[DFT (r2SCAN)] ScTiCoRh (P4mm): magnetic polarization J = 0.19 T, spin polarization at the Fermi level = 63 %
[r2SCAN+rVV10] Rb3PuBr6 (P21/c): magnetic polarization J = 0.15 T
[DFT (r2SCAN)] FeNi (I41/amd): magnetic polarization J = 1.90 T, spin polarization at the Fermi level = -69 % [measured: FeNi (fcc, Fm-3m): saturation magnetisation = 1.6 T]
[DFT (r2SCAN)] Ce2Ti2O5Se2 (I4/mmm): magnetic polarization J = 0.11 T, spin polarization at the Fermi level = 78 %
[DFT (r2SCAN)] Mg2CrV3S8 (R-3m): magnetic polarization J = 0.39 T
[r2SCAN+U] Li4MnPdO6 (C2): magnetic polarization J = 0.34 T
[r2SCAN+U] CaTi4O8 (C2/m): magnetic polarization J = 0.13 T
[r2SCAN+U+rVV10] Rb3CrCl7 (P4/mbm): magnetic polarization J = 0.075 T, spin polarization at the Fermi level = 92 %